| crystal | space group | system | method | remark | highest phonon wavenumber at q = 0 (without LO–TO splitting) [cm⁻¹] |
|---|---|---|---|---|---|
| BaLu2Se4 | Fd-3m | - | AM05 | without LO-TO splitting | 198 |
| CoFe2Ge | P4/mmm, #123 | -1% (100) biaxial strain | DFT-PBEsol | without LO-TO splitting | 298 |
| CuAgCoBr4 | I-4 | +3% uniaxial strain along [110], other dimensions held | DFT-PBEsol | without LO-TO splitting | 238 |
| WZr2 | C2/m, #12 | - | DFT-r2SCAN | without LO-TO splitting | 194 |
| CdPb3Te4 | C2/m, #12 | - | GFN1-xTB (tight binding) | without LO-TO splitting | 150 |
| L12 PbPt3 | - | - | vdW-DF2 | without LO-TO splitting | 120 |
| In4GaP2As3 | Imm2, #44 | +1% (001) biaxial strain | SevenNet-l3i5+D3(BJ) (machine-learned potential) | without LO-TO splitting | 332 |
| Pb3GeS4 | Amm2, #38 | - | MACE-MPA-0 (machine-learned potential) | without LO-TO splitting | 270 |
| Lu3MgO | Pm-3m, #221 | +2% (111) biaxial strain | PET-OMAD-S (machine-learned potential) | without LO-TO splitting | 331 |
| HfSr2Se4 | I4/mmm, #139 | lattice fixed to that of Ba2HfSe4 | DFT-PBEsol | without LO-TO splitting | 246 |
| Au8Ni | I4/mmm, #139 | - | DFT-r2SCAN | without LO-TO splitting | 144 |
| VIrCo | P63/mmc | - | DFT-PBEsol | without LO-TO splitting | 307 |
| GaAlLi2I8 | C2, #5 | - | DFT-r2SCAN | without LO-TO splitting | 340 |
| VTa5 | P4/mmm, #123 | - | DFT-PBEsol | without LO-TO splitting | 208 |
| In2Ga3AsP4 | R3m | - | DFT-PBEsol | without LO-TO splitting | 366 |
| GaFe2MoN | P4/mmm, #123 | - | DFT-r2SCAN | without LO-TO splitting | 637 |
| HfTi2C2 | R-3m | - | DFT-PBEsol | without LO-TO splitting | 613 |
| CdPbSTe | Cm, #8 | lattice fixed to that of PbGeSTe | DFT-PBEsol | without LO-TO splitting | 220 |
| Fe4Nb | I4/mmm, #139 | - | DFT-r2SCAN | without LO-TO splitting | 279 |
| NiAg3In2 | P2/m | - | DFT-PBEsol | without LO-TO splitting | 181 |
| InPO4 | I-4 | - | WC | without LO-TO splitting | 984 |
| TiHf2S3Se3 | P3m1, #156 | - | r²SCAN+D3(BJ) | without LO-TO splitting | 333 |
| Sn2KCsO3 | C2, #5 | - | DFT-r2SCAN | without LO-TO splitting | 668 |
| Ti3Te5Se | R3, #146 | - | r²SCAN+rVV10 | without LO-TO splitting | 275 |